r2SCAN run on InGa3P2Sb2 [Cmm2] finished: E_form = -0.3 eV per atom
GFN1-xTB (tight binding) run on Mo2SSe3 [Cm] (remark: doubtful: it relaxed to a cell whose proportions differ from the given one's by over 8%) finished: relative energy vs. P21/m ordering = 5.299 meV/atom
r2SCAN run on TiWAl6 [C2/m] finished: D(E) averaged from about 0.2 eV below to about 0.2 eV above EF = 0.191 states/eV per atom
r²SCAN+rVV10 run on Hf2VIn [P4/mmm, #123], +0.5% equibiaxial strain in (001) finished: cell volume per atom = 20 A^3/atom
PET-MAD-S 1.6 (machine-learned potential) run on PbSn4S5 [R-3m, #166] finished: lowest zone-center optical phonon frequency (negative if imaginary) = -54.63 cm^-1
PBEsol run on LiY2Cu2 [P4/mbm, #127], pressure: 2 GPa (remark: doubtful) finished: D(E) averaged from about 0.2 eV below to about 0.2 eV above EF = 0.791 states/eV per atom
PBEsol run on RbPuCO5 [P63/mmc, #194] finished: E_form = -2.3 eV per atom
PBEsol run on Pd2Ni2Al [I4/mmm, #139] finished: E_form = -0.4 eV per atom
r²SCAN+rVV10 run on CdGe2Br6 [C2/m, #12], in the unit cell of PbGe2Br6 finished: average distance from each atom to its closest neighbor = 2.827 angstrom, average of the 6 shortest interatomic distances from the Cd site = 2.818 angstrom
vdW-DF3-opt2 run on VS [I41md, #109] finished: computed Eg = 0.0 eV
rVV10 run on Pb7SiC4 [P3m1, #156], pressure: 8 GPa finished: D(E) averaged from about 0.4 eV below to about 0.4 eV above EF = 0.345 states/eV per atom
r2SCAN run on SrBi2O6 [P-31m, #162] finished: computed smallest direct gap = 1.946 eV